Q: What does DFT-r2SCAN give for a (0001)-oriented surface of ordered ScPt₂Ga₀.₅Al₀.₅ [P3̄m1] (terminated by a half layer of Pt over Ga and, on the other side, terminated by a half layer of Pt over Sc, Pt and Al)?
A: The mean surface energy is 1.58 J/m² and the mean tensile surface stress averaged over directions is 1.2 N/m.

Q: What does DFT-r2SCAN give for the (110) surface of Sm9Ga4 [I4/m] (ending in half a plane of Ga over Sm and Sm and, on the other side, ending in half a plane of Ga over Sm)?
A: The mean surface energy is 1.14 J/m² and the mean tensile surface stress averaged over directions is 0.9 N/m.

Task: estimate the DFT-r2SCAN result for a (101̄1)-oriented surface of NbC (niobium monocarbide) [P6₃/mmc] (terminated by a half layer of Nb over C (out of 3 C), C, a half layer of Nb, C, Nb, 2 Nb and 3 C and, on the other side, terminated by C over Nb, a half layer of Nb, 2 C (out of 3 C), C, a half layer of Nb and Nb).
Answer: mean surface energy 2.34 J/m² and mean tensile surface stress averaged over directions 2.9 N/m
Measurements on NbC (Fm-3m) find a mean surface energy of 2.35 J/m².

Q: What does r2SCAN+rVV10 give for the (01-120) surface of Cd4ZnSe5 [R3m] (ending in Cd4ZnSe5 over Cd4ZnSe5)?
A: The mean surface energy is 0.47 J/m² and the mean tensile surface stress averaged over directions is 0.3 N/m.

Task: estimate the DFT-r2SCAN result for a (001)-oriented surface of KCuAlF₆ [Pnma] (terminated by 2 F over F and, on the other side, terminated by K over 3 F).
Answer: mean surface energy 0.69 J/m², empty surface states below conduction bottom 0.25 eV and mean tensile surface stress averaged over directions -0.2 N/m

Task: estimate the DFT-r2SCAN result for the (001) surface of FeNiAl2 [P4/mmm] (ending in FeNi over 2 Al and, on the other side, ending in 2 Al over FeNi).
Answer: mean surface energy 2.53 J/m² and mean tensile surface stress averaged over directions 2.2 N/m

Q: What does DFT-r2SCAN give for a (101̄2)-oriented surface of LuAuSi [P6̄m2] (terminated by Au over Au and 2 Lu and, on the other side, terminated by Si over Si and 2 Lu)?
A: The mean surface energy is 1.28 J/m² and the mean tensile surface stress averaged over directions is 0.9 N/m.

Q: What does r2SCAN+rVV10 give for a (110)-oriented surface of MgSnAsP [Cc] (terminated by a half layer of Mg over As and Mg and, on the other side, terminated by a half layer of Mg over As and Sn)?
A: The mean surface energy is 0.96 J/m² and the mean tensile surface stress averaged over directions is 0.7 N/m.

Task: estimate the DFT-r2SCAN result for a (101̄1)-oriented surface of Sc₇P₃ [P6₃mc] (terminated by 2 Sc over ScP and, on the other side, terminated by Sc over 2 P).
Answer: mean surface energy 1.35 J/m² and mean tensile surface stress averaged over directions 0.9 N/m

Q: What does DFT-r2SCAN give for the (100) surface of Ni12P5 [I4/m] (ending in P over Ni and, on the other side, ending in Ni over P)?
A: The mean surface energy is 1.74 J/m² and the mean tensile surface stress averaged over directions is 3.1 N/m.

Q: What does DFT-r2SCAN give for a (112)-oriented surface of CsSbClF₃ [I4̄2m] (terminated by a half layer of Cl over 2 Cs and, on the other side, terminated by a half layer of Cl over Cs)?
A: The mean surface energy is 0.14 J/m² and the mean tensile surface stress averaged over directions is 0.1 N/m.

Task: estimate the DFT-r2SCAN result for a (101)-oriented surface of CaNi₂Si₂ [I4/mmm] (terminated by Ca over Ni and, on the other side, terminated by Ni over Si).
Answer: mean surface energy 1.57 J/m² and mean tensile surface stress averaged over directions 0.7 N/m

Q: What does DFT-r2SCAN give for the (100) surface of Ti8S3 [C2/m] (ending in Ti over Ti and Ti and, on the other side, ending in 2 S over Ti)?
A: The mean surface energy is 1.74 J/m² and the mean tensile surface stress averaged over directions is 1.3 N/m.

Task: estimate the r2SCAN+rVV10 result for a (101)-oriented surface of Al₂SnTe [I4̄2d] (terminated by a half layer of Al over Te).
Answer: mean surface energy 0.76 J/m², filled surface states above valence top 0.26 eV, empty surface states below conduction bottom 0.61 eV and mean tensile surface stress averaged over directions 0.9 N/m

Q: What does DFT-r2SCAN give for a (001)-oriented surface of Sr₂Pt₃ZnGe₄ [P4̄m2] (terminated by Sr over Pt and, on the other side, terminated by Ge over PtZn)?
A: The mean surface energy is 1.18 J/m² and the mean tensile surface stress averaged over directions is -0.3 N/m.

Q: What does DFT-r2SCAN give for the (110) surface of Pr5GeSi2 [I4/mcm] (ending in half a plane of Pr over Pr2Ge2 and, on the other side, ending in half a plane of Pr over Si)?
A: The mean surface energy is 1.12 J/m² and the mean tensile surface stress averaged over directions is 0.9 N/m.

Q: What does DFT-r2SCAN give for a (010)-oriented surface of Zr₃TiN [C2/m] (terminated by Zr over Zr and, on the other side, terminated by ZrTiN over Zr)?
A: The mean surface energy is 1.70 J/m² and the mean tensile surface stress averaged over directions is 1.5 N/m.

Task: estimate the DFT-r2SCAN result for the (11-26) surface of WO3 [R-3c] (ending in half a plane of O over half a plane of W, half a plane of O and O).
Answer: mean surface energy 0.39 J/m² and mean tensile surface stress averaged over directions -0.4 N/m

Task: estimate the DFT-r2SCAN result for the (0001) surface of NdAgPb [P63mc] (ending in Ag over Pb and, on the other side, ending in Nd over Pb).
Answer: mean surface energy 1.19 J/m² and mean tensile surface stress averaged over directions 0.1 N/m

Task: estimate the DFT-r2SCAN result for a (110)-oriented surface of L12 Ni₃Cu (terminated by 2 Ni over NiCu and, on the other side, terminated by NiCu over 2 Ni).
Answer: mean surface energy 2.34 J/m² and mean tensile surface stress averaged over directions 1.7 N/m

Task: estimate the DFT-r2SCAN result for a (001)-oriented surface of Ta₃Te₄ [C2/m] (terminated by Ta over Te and, on the other side, terminated by Te over Ta).
Answer: mean surface energy 0.87 J/m² and mean tensile surface stress averaged over directions -0.5 N/m

Task: estimate the DFT-r2SCAN result for a (100)-oriented surface of A15 trimolybdenum silicide [Pm3̄n] (terminated by Mo₂Si over Mo and, on the other side, terminated by Mo over Mo₂Si).
Answer: mean surface energy 2.82 J/m² and mean tensile surface stress averaged over directions 2.6 N/m

Task: estimate the DFT-r2SCAN result for a (100)-oriented surface of Nb₆SbTe [Pm3̄] (terminated by a half layer of Nb over Nb₂Sb and, on the other side, terminated by a half layer of Nb over Nb₂Te).
Answer: mean surface energy 2.08 J/m² and mean tensile surface stress averaged over directions 2.0 N/m

Task: estimate the DFT-r2SCAN result for a (0001)-oriented surface of δ-molybdenum mononitride [P6₃mc] (terminated by a half layer of N over 4 Mo and, on the other side, terminated by a half layer of N over N).
Answer: mean surface energy 2.85 J/m² and mean tensile surface stress averaged over directions -0.5 N/m

Q: What does DFT-r2SCAN give for the (100) surface of Al8SbAs7 [F-43m] (ending in half a plane of Al over 4 As and, on the other side, ending in half a plane of Al over SbAs3)?
A: The mean surface energy is 1.11 J/m², the empty surface states below conduction bottom is 0.23 eV and the mean tensile surface stress averaged over directions is -0.2 N/m.

Task: estimate the DFT-r2SCAN result for the (001) surface of LaMgNiSn2 [P4/nmm] (ending in 2 Mg over Sn and, on the other side, ending in Sn over La).
Answer: mean surface energy 1.13 J/m² and mean tensile surface stress averaged over directions 1.0 N/m

Q: What does DFT-r2SCAN give for the (110) surface of GaSi64 [P-43m] (ending in half a plane of Si over GaSi16 and, on the other side, ending in half a plane of Si over 16 Si and 16 Si)?
A: The mean surface energy is 1.57 J/m² and the mean tensile surface stress averaged over directions is 0.6 N/m.

Q: What does DFT-r2SCAN give for a (112̄1)-oriented surface of YIr₃Ga₂ [P6/mmm] (terminated by YIr₂Ga₂ over Ir and, on the other side, terminated by Ir over YIr₂Ga₂)?
A: The mean surface energy is 1.70 J/m² and the mean tensile surface stress averaged over directions is 1.9 N/m.

Q: What does DFT-r2SCAN give for a (001)-oriented surface of BaGe₂P₂ [P4₂mc] (terminated by Ba over 2 Ge)?
A: The mean surface energy is 0.71 J/m², the empty surface states below conduction bottom is 0.29 eV and the mean tensile surface stress averaged over directions is -0.2 N/m.

Task: estimate the DFT-r2SCAN result for a (0001)-oriented surface of Zr₅S₈ [R3̄m] (terminated by Zr over 3 S and, on the other side, terminated by 3 S over S).
Answer: mean surface energy 0.56 J/m² and mean tensile surface stress averaged over directions -0.6 N/m

Q: What does DFT-r2SCAN give for a (010)-oriented surface of BiTi₈O₇ [Cmmm] (terminated by BiTi₂O over 2 O and, on the other side, terminated by 2 O over 2 Ti)?
A: The mean surface energy is 0.86 J/m² and the mean tensile surface stress averaged over directions is 1.3 N/m.

Q: What does DFT-r2SCAN give for a (110)-oriented surface of TaH (tantalum monohydride) [Cccm] (terminated by TaH₂ over Ta and, on the other side, terminated by Ta over TaH₂)?
A: The mean surface energy is 2.45 J/m² and the mean tensile surface stress averaged over directions is 1.9 N/m.